Computed values

We ran rev-vdW-DF2 on CHCNH2 adsorbed on the Al/Cu-terminated (101) surface of θ-CuAl2 (remark: this method missed its lab check on binding energies) and found that its harmonic free energy of adsorption at 10 Pa (200 °C) is -1.13 eV, its harmonic free energy of adsorption at 10 Pa (300 °C) is -0.85 eV and its harmonic free energy of adsorption at 10 Pa (400 °C) is -0.57 eV.

We ran r²SCAN+rVV10//rev-vdW-DF2 on Ni(tmeda)Cl2 adsorbed on Al-terminated Ni2Al3(10-11) (tmeda: tetramethylethylenediamine) (remark: the same calculation in rev-vdW-DF2 missed its lab check on binding energies; may be bound too weakly, as this method favours another spin) and found that its harmonic free energy of adsorption at 10 Pa (200 °C) is -3.12 eV, its harmonic free energy of adsorption at 10 Pa (300 °C) is -2.85 eV and its harmonic free energy of adsorption at 10 Pa (400 °C) is -2.57 eV.